First-principles data

crystal, symmetry, method, mean Bader charge (Ca) [e], mean Bader charge (La) [e], mean Bader charge (Mg) [e]
CaLa2Mg6, No. 191, DFT (r2SCAN), 1.17, 0.56, -0.29